Calculated properties

| compound | system | method | remark | result |
|---|---|---|---|---|
| silanol-terminated SiO2(101) in the α-cristobalite structure, α_OH = 4.9 OH/nm² (single silanols only) | reaction O-Hf(NEt2)3* → O-HfH(NEt2)2* + EtN=CHMe (β-hydride elimination; following O-H* + Hf(NEt2)4 → O-Hf(NEt2)3* + HNEt2; the grafted Hf is bonded to one O and one OH of the surface), 1.63 nm² cell | rev-vdW-DF2//r2SCAN+rVV10 | not checked against measurements | reaction energy (to the separated products, at the best site found) 1.94 eV |
| amorphous InGaZnO4 of low density (4.75 g/cm³) | O atom (neighbours In at 2.12 Å (which has 5 O), In at 2.19 Å (5 O), In at 2.38 Å (5 O)), defect-free, quenched sample 3, 1 eV broadening, energy scale calibrated to ZnO's measured peak | LAK with a full core hole on r2SCAN geometries | such values missed their lab check; a learned potential made the glass | onset of the O K-edge absorption (where the cross-section reaches 0.25 Mb) 530.70 eV; centroid of the O K-edge absorption (over 528 to 548 eV) 537.55 eV; peak energy of the O K-edge absorption (1st of 2 peaks) 532.6 eV; peak energy of the O K-edge absorption (2nd of 2 peaks) 537.8 eV |